Computed values

compound  case  method  remark  C_Q (e²qQ/h) of ¹⁷O [MHz]  asymmetry η_Q of the quadrupole coupling tensor
amorphous InGaZnO4 generated with a cooling rate of 3 K/ps  O atom (bonded to 2 Ga and 2 Zn; 2.78 Å from the defect) at an O vacancy holding two H (charge +2; as one H on metal and a hydroxyl; the missing O was bonded to 1 In, 1 Ga and 2 Zn; nearest metals Ga at 1.9 Å, Zn at 2.1 Å, Zn at 2.5 Å, In at 2.6 Å and Ga at 3.5 Å)  r²SCAN  such values missed their lab check; a learned potential made the glass; includes a lasting rearrangement of the glass  4.70  0.16